We ran r²SCAN on substitutional Al on Co sites at the CoSi(001)/TiN(111) interface (B20 CoSi, N-terminated TiN) (one solute atom per 1.15 nm², matched at 6:15 surface cells, rotated by 0°, TiN strained by 1.5% and -2.4%) (remark: not checked against measurements; an idealized interface, with no sites tried inside the TiN; r2SCAN probably overstates its magnetism; may not be fully relaxed; the host has moments that may be an artifact; the interface was relaxed in a higher electronic state) and found that its ΔE_seg (substitutional site in bulk CoSi → TiN fracture surface, < 0 if bound) is -2.98 eV.